DFT results

Crystal	Symmetry	Method	Modulus of elasticity in shear [GPa]	Modulus of elasticity in tension [GPa]
Na2TlW2Mo2O12	P-4m2	r2SCAN meta-GGA	114	291
LuHfHO₃	No. 160	r2SCAN meta-GGA	91	238
NaCuO₂ (sodium cuprate(III))	No. 59	r²SCAN+U	40	101
LiNi₂P₂	No. 139	r2SCAN meta-GGA	48	129
CuNi₃O₄	No. 140	r²SCAN+U	91	237
ScGaAl₂	No. 123	r2SCAN meta-GGA	73	173
RbDyP₂O₇	No. 14	r2SCAN meta-GGA	24	59
Sr₄Ti₄O₁₁	No. 38	r2SCAN meta-GGA	93	234
YTi₂O₅	No. 31	r²SCAN+U	51	131
Ti2NbC2N	P63/mmc	DFT (PBEsol)	208	506
CaLa(O₂)₂F	No. 62	r2SCAN meta-GGA	46	119
Co₄InGe₃	No. 146	r2SCAN meta-GGA	70	183
CsSrBi	No. 129	r2SCAN meta-GGA	7	18
CsAl₅S₈	No. 119	r2SCAN meta-GGA	28	70
AgCuIn₂S₄	No. 7	r2SCAN meta-GGA	20	55
Li₂CdCl₄	No. 91	r2SCAN meta-GGA	12	32